| Crystal | Symmetry | Theory | Mean Bader charge (Y) [e] | Mean Bader charge (Ga) [e] | Mean Bader charge (Bi) [e] |
|---|---|---|---|---|---|
| Y5GaBi2 | Pnma, orthorhombic | r2SCAN+rVV10 | 1.29 | -2.49 | -1.98 |